compound & space group & case & functional & remark & Seebeck coefficient at 900 K (doping 1e+18 per cm³) [μV/K] & Seebeck coefficient at 900 K (doping 1e+19 per cm³) [μV/K] & Seebeck coefficient at 900 K (doping 1e+20 per cm³) [μV/K] & Seebeck coefficient at 900 K (doping 1e+21 per cm³) [μV/K] \\
\hline
cubic LaP3Sr3 & #198 & conduction electrons & HSE06 + spin-orbit coupling & - & -762 & -564 & -367 & -177 \\
monoclinic AuInS & #14 & conduction electrons & r²SCAN + spin-orbit coupling & The undoped crystal's own electrons and holes change the coefficient by 10 μV/K or more up to 10¹⁸ per cm³ at 900 K, and the second set's often at heavier doping and lower temperature too. Those values hang on the gap, and on giving electrons and holes the same relaxation time. r2SCAN usually makes a gap too narrow. HSE06 gives these bands a gap of 1.37 eV & -644 & -476 & -281 & -110 \\